First-principles data

Task: estimate the r2SCAN meta-GGA result for cubic GeLa12Si6 (space group Im-3).
Answer: germanium 4p occupation number per atom 3.2, centroid of the occupied Ge 4p PDOS (EF = 0) -1.65 eV, silicon 3p occupation number per atom 2.8 and centroid of the occupied Si 3p PDOS (EF = 0) -2.33 eV

Task: estimate the r2SCAN+U+rVV10 result for rhombohedral FeSnF6·6H2O (space group R-3).
Answer: oxygen 2p occupation number per atom 5.1, normalized first moment of the occupied O 2p projected density of states about the VBM -5.88 eV, hydrogen 1s occupation number per atom 0.3, normalized first moment of the occupied H 1s projected density of states about the VBM -9.06 eV, fluorine 2p occupation number per atom 5.6 and normalized first moment of the occupied F 2p projected density of states about the VBM -5.70 eV

Q: What does r2SCAN meta-GGA give for La4PdSn8 (space group Pmm2)?
A: The lanthanum 5d occupation number per atom is 2.2, the centroid of the occupied La 5d PDOS (EF = 0) is -1.90 eV, the lanthanum 4f occupation number per atom is 0.1, the centroid of the occupied La 4f PDOS (EF = 0) is -1.30 eV, the palladium 4d occupation number per atom is 9.3 and the centroid of the occupied Pd 4d PDOS (EF = 0) is -3.51 eV.

Q: What does r2SCAN meta-GGA give for double perovskite Ba2DyO6Re?
A: The barium 5p occupation number per atom is 5.9, the centroid of the occupied Ba 5p PDOS (EF = 0) is -13.22 eV, the dysprosium 5d occupation number per atom is 1.4, the centroid of the occupied Dy 5d PDOS (EF = 0) is -4.76 eV, the rhenium 5d occupation number per atom is 4.3 and the centroid of the occupied Re 5d PDOS (EF = 0) is -5.00 eV.

Task: estimate the r2SCAN+rVV10 result for orthorhombic NaCHN4·H2O (space group Pmma).
Answer: hydrogen 1s occupation number per atom 0.5 and normalized first moment of the occupied H 1s projected density of states about the VBM -6.07 eV

Task: estimate the r2SCAN meta-GGA result for Mg2Pd4InSn (space group R-3m).
Answer: tin 5s occupation number per atom 1.4, centroid of the occupied Sn 5s PDOS (EF = 0) -8.29 eV, tin 5p occupation number per atom 3.1 and centroid of the occupied Sn 5p PDOS (EF = 0) -3.64 eV

Task: estimate the r2SCAN meta-GGA result for monoclinic Ag4Y3Zn2 (space group C2/m).
Answer: yttrium 4d occupation number per atom 2.3, centroid of the occupied Y 4d PDOS (EF = 0) -2.00 eV, silver 4d occupation number per atom 9.8, centroid of the occupied Ag 4d PDOS (EF = 0) -5.19 eV, zinc 3d occupation number per atom 10 and centroid of the occupied Zn 3d PDOS (EF = 0) -7.34 eV

Task: estimate the r2SCAN meta-GGA result for CaMg(AsO4)F (space group C2/c).
Answer: fluorine 2p occupation number per atom 5.8 and normalized first moment of the occupied F 2p projected density of states about the VBM -3.10 eV